With r2SCAN, we obtain for VIrPd2 in Amm2 a density of states at the Fermi energy including spin-orbit interaction of 0.74 per eV per atom.
Calculations on In2 Po4 Zn1 in I-4, no. 82 with r2SCAN+rVV10 yield a density of states at the Fermi energy including spin-orbit interaction of 0.004 per eV per atom.
Calculations on Rh2 Si1 V1 in I4/mmm, no. 139 with r2SCAN yield a partial DOS of Rh 4d states at EF per eV and Rh atom of 0.28, a partial DOS of V 3d states at EF per eV and V atom of 1.61 and a partial DOS of Si 3p states at EF per eV and Si atom of 0.13.
Calculations on PdTi5S10 in P-1 with r2SCAN yield an elastic modulus c44 of 37.7 GPa, an elastic modulus c55 of 48.1 GPa, an elastic modulus c66 of 28.4 GPa, an elastic modulus c14 of 5.4 GPa, an elastic modulus c15 of -1.3 GPa and an elastic modulus c16 of 2.2 GPa.
With r2SCAN, we obtain for Ni15 Rh1 Zn4 in P4/mmm, no. 123 an EFG tensor eigenvalue Vzz for Rh of -1.25 ×10²¹ V/m² and a η of the EFG at Rh of 0.00.
Calculations on Li2 Nd1 Se4 Tm1 in P2/m, no. 10 with r2SCAN yield a first-neighbor distance r(Li–Se) of 2.81 Å, a first-neighbor distance r(Tm–Se) of 2.83 Å and a first-neighbor distance r(Nd–Se) of 2.93 Å.
Calculations on F12 Fr2 Li1 Pd3 in R-3m, no. 166 with r2SCAN yield a theoretical bandgap of 0.53 eV.
Calculations on CaCo2Si4O12 in C2 with r2SCAN+U shifted to the HSE06 gap yield a refractive index at 589 nm for light polarized nearly perpendicular to the ab plane of 1.87, a n (E ∥ b, λ = 589 nm) of 1.90 and a refractive index at 589 nm in a direction 7° from the a axis of 1.95.
With r2SCAN+rVV10, we obtain for Ba2 Cu1 I1 O2 in P21/m, no. 11 a K0 of 33 GPa.
Calculations on Fe2NiGe2 in Pmma with r2SCAN yield a 4p orbital population per Ge atom (occupied states) of 3.0 and a centre of gravity of the occupied Ge 4p states with respect to the Fermi energy of -4.07 eV.
With r2SCAN+rVV10, we obtain for As2 Eu4 O1 in I4/mmm, no. 139 a plasma energy of 0.49 eV, a root mean square (RMS) electron velocity on the Fermi surface of 1.83 ×10⁵ m/s, a ρλ of 392 ×10⁻¹⁶ Ω m², a minimum plasma frequency of 0.47 eV, a maximum plasma energy ħω_p of 0.50 eV and a ρλ along the most favorable axis of 385 ×10⁻¹⁶ Ω m².
With HSE06, we obtain for LiUCl4 in I41/a a theoretical minimum direct energy gap of 3.46 eV.